Li$_{3}$H$_{3}$ICl$_{2}$Br$_{3}$ in Cm; PBEsol+SOC (remark: doubtful: it includes the strain energy of another functional's geometry); energy of mixing from LiHClBr and LiHIBr in the Cm structure: 4.589 meV/atom